DFT results

DFT (PBEsol) run on ordered PbSe0.25Te0.75 (space group Pmmm), substitutional bismuth impurity at the lead site (site 2 of 3), 1 out of 16 finished: calculated electronic gap between occupied and empty levels = 0.000 eV
N12 run on VNbI6 (space group P-31m) (remark: doubtful: the moment doesn't fit the electron count, so bands are partly filled on this k-mesh) finished: calculated electronic gap between occupied and empty levels = 0.000 eV
vdW-DF2 run on Ge3Si (space group P21/m), Sb substituting for Ge (site 4 of 6), 1 in 24 finished: calculated electronic gap between occupied and empty levels = 0.000 eV
r2SCAN meta-GGA run on Ti3Ni4As4 (space group I-42m), neutral Ni-on-Ti antisite (site 2 of 2), 33-atom cell finished: calculated electronic gap between occupied and empty levels = 0.000 eV
WC run on BaCa3Pd (space group I4mm), neutral Ca-on-Ba antisite, 25-atom cell finished: calculated electronic gap between occupied and empty levels = 0.000 eV
HSE06 hybrid DFT run on Y8S7 (space group I4/mmm), substitutional zirconium impurity at the yttrium site (6-fold site), 1 out of 16 finished: calculated electronic gap between occupied and empty levels = 0.000 eV
HSE06 hybrid DFT run on NiSc7Cl12 (space group R-3), substitutional calcium impurity at the scandium site (next to 6 Cl), 1 out of 14 finished: calculated electronic gap between occupied and empty levels = 1.145 eV, total magnetization of the cell = 1 Bohr magnetons, maximum site-projected spin moment = 0.676 Bohr magnetons
GFN1-xTB (tight binding) run on ZrSe3 (space group P2_1/m) finished: calculated electronic gap between occupied and empty levels = 0.135 eV